Calculated properties

BaCu2O2 [I41/amd] / PBE / E_form: -1.37 eV per atom
brookite TiO2 [Pbca] / PBEsol / E_form: -3.15 eV per atom [experiment: formation enthalpy = -941.8 kJ/mol (brookite, 298 K)]
Li₄CdP₂ [No. 166] / PBE+D3(BJ) (remark: doubtful: it includes the strain energy of another functional's geometry) / E_form: -0.54 eV per atom
BiSbTe₃ [No. 8], nanosheet, 1 layer / SevenNet-0+D3(BJ) (machine-learned potential) / E_form: -0.11 eV per atom
BaSrTiSnO₆ [No. 47] / PBE (remark: doubtful: it includes the strain energy of another functional's geometry) / E_form: -2.67 eV per atom
Hf₄SeS₃Te₄, nanosheet / PBE / E_form: -1.16 eV per atom
HfTa₂W₃C₆ [No. 6] / PET-OMat-S (machine-learned potential) / E_form: -0.28 eV per atom
TaWSe₄ [No. 12] / SevenNet-0 (machine-learned potential) (remark: doubtful: it includes the strain energy of another functional's geometry) / E_form: -0.70 eV per atom
KNaTaNbO₆ [No. 216] / PBE / E_form: -2.57 eV per atom
W₂Se₃S [No. 8], nanosheet, 1 layer / PBE+D3(BJ) / E_form: -0.55 eV per atom
Si₆C₃SnGe₂ [No. 8] / PBE / E_form: 0.37 eV per atom
tetragonal SrRuO₃ [No. 140] / PBEsol / E_form: -1.87 eV per atom